SevenNet-l3i5 (machine-learned potential) run on RuCoSi₄ (space group R3̄m, rhombohedral) finished: frequency of the lowest Γ-point optical mode (negative values denote imaginary frequencies) = 131.7 cm-1